Computed values

## galena (PbS), (110) slab, 12.5 Å thick film
r2SCAN meta-GGA results
mean nearest-neighbour distance: 2.760 Å
film thickness (nucleus to nucleus): 10.78 Å
minimum nearest-neighbour distance: 2.745 Å

## (110)-oriented CrNb₃ surface (#225), 4.5 Å thick film
r2SCAN meta-GGA results
mean nearest-neighbour distance: 2.529 Å
film thickness (nucleus to nucleus): 2.400 Å
minimum nearest-neighbour distance: 2.462 Å